{"formula": "amorphous In-Zn oxide (In:Zn = 2:1)", "case": "O atom (bonded to 4 In at 2.07 to 2.24 Å), defect-free, quenched sample 4", "xc": "LAK on r2SCAN geometries", "remark": "such values missed their lab check; a learned potential made the glass", "¹⁷O NMR quadrupolar coupling parameter C_Q [MHz]": 1.89}
{"formula": "a 3-atom Re cluster on Ir(111)", "case": "unreacted with the surface", "xc": "PBEsol", "remark": "the same calculation in r2SCAN+rVV10 missed its lab check", "E_upright/heaped − E_flat [eV]": 2.38}
{"formula": "bare monoclinic ZrO2(001)", "case": "surface O atom (bonded to 3 Zr; 2.6 Å below the adsorbate-free surface's top heavy atom) beside reacted MoO2Cl2 (split into ClMoO2 (on O and Zr) and Cl (on Zr)), coverage 0.93 per nm²", "xc": "HSE06 ΔSCF on r2SCAN+rVV10 geometries", "remark": "its lab check passed, but had no case like this; the surface is metastable, as it has a lower form; other products may be lower", "O 1s binding energy (referenced to the vacuum level of the adsorbate-free surface, calibrated to one measured line) [eV]": 535.38, "O 1s core-level shift with respect to the substrate line [eV]": -0.30}
{"formula": "amorphous In-Ga-Zn oxide (In:Ga:Zn = 10:1:1)", "case": "O atom (bonded to 3 In at 2.04 to 2.12 Å), defect-free, quenched sample 5", "xc": "r2SCAN with semicore states", "remark": "such values missed their lab check; a learned potential made the glass; the sign means little, as η is near 1", "¹⁷O NMR quadrupolar coupling parameter C_Q [MHz]": 3.35}
{"formula": "formation of cyclo[CH₂CH₂CH₂CHCH]* and H* from cyclo[CH₂CH₂CH₂CH₂CH]* on the Rh(100) facet", "xc": "r2SCAN+rVV10//rev-vdW-DF2", "remark": "the same calculation in rev-vdW-DF2 missed its lab check", "forward barrier Ea,fwd, referenced to the adsorbed reactant [eV]": 0.17}
{"formula": "fluorinated m-HfO₂(1̄11) slab with F coverage of 18.3 nm⁻²", "case": "one impact of a neutral 25 eV Ar atom, incident at 55° from the normal, on a line that passes 1.85 Å from F 1.2 Å above the top and 0.91 Å from F 0.9 Å above the top, slab at 0 K", "xc": "r2SCAN molecular dynamics", "remark": "not checked against measurements; one trajectory, not a mean", "broken-bond count in the slab among the atoms that remain, after relaxation": 4, "newly formed bond count in the slab among the atoms that remain, after relaxation": 3}
{"formula": "gaseous VCl3(SH)", "case": "name: trichloro(sulfanyl)vanadium", "xc": "binary-encounter-Bethe (BEB) theory on Hartree-Fock orbitals with an ωB97M-V threshold", "remark": "not checked against measurements; its ionization threshold is unsure", "Maxwellian electron-impact ionization rate coefficient at Te = 2 eV [m³/s]": 2.2e-16}
{"formula": "vacant O site near the junction of Si₂N₂O with the (001) surface of Si", "case": "interface 1, depth 2.7 Å into a-Si₂N₂O, 2 silicon neighbors", "xc": "HSE06", "remark": "one site in one model; the defect moves or rebonds away from this site", "net spin magnetic moment in charge state 0 [μ_B]": 0.00, "d(Si–Si), shortest across the vacancy in the 0 charge state [Å]": 2.41}
{"formula": "SiGe (space group F-43m) doped with 3.7×10²⁰ cm⁻³ Se occupying 1.56% of the Si sublattice", "case": "ordered alloy host, periodically repeated neutral impurities of -43m point symmetry, r2SCAN lattice of the dopant-free host, spin-orbit coupling not included", "xc": "r2SCAN", "remark": "not checked against measurements; its carriers are neither clearly free nor bound", "L-valley energy relative to the conduction band minimum in the undoped host [eV]": 0.421}
{"formula": "clean Al(111)", "case": "ordered monolayer of the phosphonic acid C11H25O4P (R-PO(OH)2 → RPO3H* + ½ H2, R = 11-hydroxyundecyl), Γ = 4.84 molecules nm⁻², 1/cell", "xc": "rev-vdW-DF2", "number of tail bonds in the gauche conformation [per cell]": 0, "average number of bonds to the surface [per molecule]": 2, "mean bonding distance between oxygen in the molecule and aluminum in the surface [Å]": 1.96}
{"formula": "SiH₂I adsorbate on a C54-type TiSi₂(111) slab with Si termination and 4.4 preadsorbed CH₃CH(CH₃)O per nm²", "case": "simulation cell of 1.36 nm² in the surface plane", "xc": "rev-vdW-DF2", "remark": "the surface itself rearranges; the layer rearranges into a higher form than its reference, and a lower one may exist; the layer has a lower arrangement that the search missed; the search may have missed a lower arrangement of the layer", "net QTAIM charge on the adsorbate [e]": -0.37, "adsorbate-induced work function change [eV]": 0.54, "highest harmonic wavenumber of the adsorbate [cm^-1]": 2174}
{"formula": "Y-O bond breaking by HF₂⁻(aq) in Y₂O₃ modeled as an Y(OH)₂(H₂O)-OY(OH)₂(H₂O) cluster", "case": "pathway other than the lowest located, new ligand first coordinates at the metal center, 3 additional waters treated explicitly, 1 molar etchant", "xc": "ωB97M-V/C-PCM//B3LYP-D4", "remark": "this method missed its lab check; the metal has fewer neighbors than in many solids, so may react far more easily than its film; the metal may hold too few waters; ωB97M-V's barriers on metals are below measured ones; forms with a further bridge, which can be much lower, were left out", "ΔG‡(25 °C, largest rise from reactants or any earlier minimum) [kJ/mol]": 80.9}
{"formula": "hexagonal gallium mononitride", "case": "manganese-beryllium pair (Mn_{Ga}–Beᵢ), charge +2, Cs symmetry, local vibrational mode: the 2nd highest of 7", "xc": "PBEsol at r2SCAN's lattice", "harmonic wavenumber [cm^-1]": 809}
{"formula": "(101) surface of α-cristobalite SiO₂ with a single-silanol density of 4.9 nm⁻²", "case": "C atom (in C8H21HfN2S; bonded to 2 H, N and C; one of 4 alike) of the adsorbed product of the step O-Hf(NEt2)3* + H2S → O-Hf(NEt2)2(SH)* + HNEt2 (earlier: Hf(NEt2)4 binds at O-H and loses NEt2 as HNEt2), surface concentration Γ = 0.61 nm⁻²", "xc": "PBEsol ΔSCF on r2SCAN+rVV10 geometries", "remark": "not checked against measurements; the product may have lower forms", "core-level C 1s binding-energy shift (relative to C bonded to 2 H, N and C in gaseous Hf(NEt2)4, a mean over 8 such atoms) [eV]": -0.18}
{"formula": "transition state in the aqueous cleavage of the Ge-Ge bond of GeH2(GeH3)-GeH3 (a cluster model of germanium) by HF2⁻", "case": "2 further explicit waters, etchant at 1 mol/L, direct path with no adduct; at this point: 2 Ge-F bonds form, Ge-Ge breaks and H transfer", "xc": "ωB97M-V/SMD//B3LYP-D4", "Ge-Ge Wiberg bond order (bond to the leaving group)": 0.03, "net atomic charge of the germanium centre from intrinsic atomic orbitals [e]": 0.72, "net atomic charge of the leaving Ge from IAO population analysis [e]": -0.26}
{"formula": "SiH2Cl2 adsorbed on Si-terminated IrSi(011) (axes b < a < c) precovered with 4.4 PF3 per nm²", "case": "1.57 nm² cell", "xc": "RPBE//rev-vdW-DF2", "remark": "the same calculation in rev-vdW-DF2 missed its lab check on clean surfaces", "adsorption energy, with more negative values meaning stronger binding [eV]": 0.19}
{"formula": "thermal ALD of TiSi on Si-terminated TiSi(210) (axes b < c < a) from Ti(CH3)2Cp2, then Si3H8", "case": "doses: 10 Pa for 2 s then 100 Pa for 10 s, with 5 s purges", "xc": "a mean-field microkinetic model on rev-vdW-DF2 (worse than guessing on published processes)", "remark": "this model missed its lab check; growth from the precursor alone may be false; the model has no sink for the precursor's carbon, so any that stays limits growth; no growth of TiSi, with solid C favoured; that may be false, as this functional puts deposition too far uphill", "net Si GPC at 400 °C [atoms/nm²]": 0.00, "net Ti GPC at 400 °C [atoms/nm²]": 0.00}
{"formula": "splitting of Si₃H₈* into SiH₃SiH₂* and SiH₃* on the silicon-terminated (101̄2) face of TaSi₂ already carrying 7.9 adsorbed bromine atoms per square nanometer", "case": "simulation cell of 1.53 nm² in the surface plane", "xc": "r2SCAN+rVV10//rev-vdW-DF2", "remark": "the same calculation in rev-vdW-DF2 missed its lab check on clean surfaces' barriers; the surface itself rearranges; an adsorbed state may be short-lived; it may split as it lands; the layer has a lower arrangement that the search missed; the layer rearranges into a higher form than its reference, and a lower one may exist; may include a further rebuilding of the surface; only an estimate, as no saddle converged", "forward barrier Ea,fwd, referenced to the adsorbed reactant [eV]": 2.80}
{"formula": "β-ZrF4(100)", "case": "ligand transfer F* + SiCl4 → Cl* + SiFCl3, which hands Cl to a top Zr atom (originally bonded to 6 F; already with 2 Cl in place of as many F), 1.54 nm² cell", "xc": "transition-state theory on ωB97M-V//r2SCAN+rVV10", "remark": "r2SCAN+rVV10 missed its lab check on barriers", "base-10 logarithm of the forward rate per unoccupied site in s⁻¹, from the gas at 1 Torr, 150 °C": -12.0, "base-10 logarithm of the forward rate per unoccupied site in s⁻¹, from the gas at 1 Torr, 250 °C": -9.6, "base-10 logarithm of the forward rate per unoccupied site in s⁻¹, from the gas at 1 Torr, 350 °C": -7.8, "log10(k/s⁻¹) from the adsorbed state at 150 °C": -6.9, "log10(k/s⁻¹) from the adsorbed state at 250 °C": -3.3, "log10(k/s⁻¹) from the adsorbed state at 350 °C": -0.8}
{"formula": "a shorted capacitor of polar (Pca21) Hf0.5Zr0.5O2 (001) between O-ended IrO2(100) electrodes", "case": "8 cation planes thick, ordered alloy, rutile IrO2 strained to fit the film, abrupt single-domain model, polarization counted from cubic fluorite, with 1/2 O removed and 1/2 F added for each outermost cation at its top interface, at the top electrode", "xc": "r2SCAN+rVV10", "remark": "this method missed its lab check; an electrode reconstructed; includes any change in the interface's bonding", "switching-induced shift of the electron injection barrier (P away from minus toward the electrode) [eV]": 0.93, "effective screening length λ_eff [Å]": 0.123}
{"formula": "zinc-blende SiGe", "sg": "F-43m", "case": "Ga on Si's site next to a vacancy of Si, an ordered alloy, charge 0, spin 1/2, about C1 symmetry, nucleus: Ge with 2 Si at 2.43 to 2.45 Å and 1 Ga at 2.56 Å, 3.63 Å from the atom with the most spin", "xc": "r2SCAN on HSE06 geometries", "remark": "the isotropic part lacks core polarization", "isotropic hyperfine coupling A_iso of the ⁷³Ge nucleus [MHz]": -39.8, "uniaxial part (A∥ − A_iso)/2 of the Ge-73 hyperfine tensor [MHz]": -2.20}
{"formula": "C₂H₅ on O/Ru(0001) at an O precoverage of 9.8 atoms/nm²", "case": "simulation cell of 1.02 nm² in the surface plane", "xc": "rev-vdW-DF2", "remark": "this method missed its lab check on clean surfaces; the layer rearranges into a higher form than its reference, and a lower one may exist", "formation energy with CH₄(g) and H₂(g) as reference states [eV]": 1.22, "ΔE_ads relative to the clean surface (positive = weaker adsorption) [eV]": 0.48}
{"formula": "interstitial hydrogen close to the interface of amorphous Al₂O₃ with the (001) face of In₂O₃ in the bixbyite structure", "case": "2.1 Å into the bixbyite In2O3 from interface 1, bonded to 1 O at charge +1, bonded to 1 In at charge -1, Fermi level at the VBM of bixbyite In2O3, against H2 molecules", "xc": "r2SCAN", "remark": "one site in one model; not converged with the cell's size; not checked against measurements", "ΔHf (q = -1) [eV]": 3.89}
{"formula": "HfO₂/SiO₂ gate stack on Si(001)", "case": "O atom (bonded to 2 Si at 1.61 to 1.65 Å with an angle of 135°; 2.6 Å from the defect's centre; 0.6 Å into the Si from the Si/SiO2 interface at the channel's upper face) at interstitial O (charge 0; 1.4 Å into the amorphous SiO2 from the Si/SiO2 interface at the channel's upper face) in a stack", "xc": "PBEsol ΔSCF on HSE06 geometries", "remark": "atoms' shifts narrowly missed their lab check; one small model of the interface; atoms move off their sites; includes this model's interface dipole", "O 1s BE shift vs. the mean BE inside defect-free a-SiO₂ on the channel's top surface [eV]": -1.03, "initial-state part of the O 1s shift relative to the mean line inside the amorphous SiO₂ on the channel's upper face without the defect [eV]": -0.08, "final-state (screening) part of the O 1s shift relative to the mean line inside the amorphous SiO₂ on the channel's upper face without the defect [eV]": -0.95}